In₆P₅As (Pmm2, no. 25), neutral vacancy on the In sublattice (site 2 of 4), 24-atom cell by r2SCAN => mean outward shift of the defect site's first shell of neighbours -0.149 Å, largest shift of a host atom 0.202 Å
Sn₂Pt₃S₃Se₇ (P3m1, no. 156) by TM => density of states within about 0.4 eV of the Fermi level 0.167 states/eV per atom